{"formula": "trigonal HfHgS₂", "sg": "P3m1, no. 156", "xc": "DFT (r2SCAN)", "formation energy per atom [eV atom⁻¹]": -1.34}
{"formula": "tetragonal NiCu₂Pt", "sg": "P4/mmm, no. 123", "xc": "DFT (LDA)", "formation energy per atom [eV atom⁻¹]": -0.05}
{"formula": "monoclinic Bi₃SbSe₄Te₂", "sg": "Cm, no. 8", "xc": "rVV10", "formation energy per atom [eV atom⁻¹]": -0.30}
{"formula": "Ta4ZnAlN2", "sg": "P-6m2", "xc": "r2SCAN+D3(BJ)-ATM+SOC", "formation energy per atom [eV atom⁻¹]": -0.68}
{"formula": "trigonal Ca₂H₂O₂ClBr", "sg": "P3m1, no. 156", "xc": "RPA@r2SCAN", "formation energy per atom [eV atom⁻¹]": -2.28}
{"formula": "Mg2Y3Sc", "sg": "P4/mmm", "xc": "optB86b-vdW", "remark": "doubtful: it includes the strain energy of another functional's geometry", "formation energy per atom [eV atom⁻¹]": -0.03}
{"formula": "monoclinic MgGaTlSe₂Te₂", "sg": "C2, no. 5", "xc": "DFT (r2SCAN)", "formation energy per atom [eV atom⁻¹]": -0.62}
{"formula": "monoclinic In₅P₂As₃", "sg": "C2, no. 5", "xc": "SOGGA", "formation energy per atom [eV atom⁻¹]": -0.15}
{"formula": "hexagonal CaYB₄", "sg": "P6/mmm, no. 191", "xc": "DFT (PBEsol)", "formation energy per atom [eV atom⁻¹]": -0.40}
{"formula": "tetragonal Mg₂ScAu", "sg": "P4mm, no. 99", "xc": "DFT (r2SCAN)", "formation energy per atom [eV atom⁻¹]": -0.43}
{"formula": "tetragonal HfCo₂Au", "sg": "P4/mmm, no. 123", "xc": "DFT (r2SCAN)", "formation energy per atom [eV atom⁻¹]": -0.21}
{"formula": "cubic ScPdCuZn", "sg": "F-43m, no. 216", "xc": "WC", "formation energy per atom [eV atom⁻¹]": -0.52}
{"formula": "orthorhombic La₂Au₃Cu", "sg": "Pmm2, no. 25", "xc": "optB86b-vdW", "remark": "doubtful: it includes the strain energy of another functional's geometry", "formation energy per atom [eV atom⁻¹]": -0.70}
{"formula": "monoclinic AgHg₂ScSe₃S", "sg": "Cm, no. 8", "xc": "PET-OMat-S+D3(BJ) (machine-learned potential)", "formation energy per atom [eV atom⁻¹]": -0.55}
{"formula": "tetragonal BAl₄Sb₅", "sg": "I-4, no. 82", "xc": "DFT (PBEsol)", "formation energy per atom [eV atom⁻¹]": 0.03}
{"formula": "monoclinic K₂SrMg₂S₄", "sg": "C2/m, no. 12", "xc": "MACE-MPA-0 (machine-learned potential)", "formation energy per atom [eV atom⁻¹]": -1.50}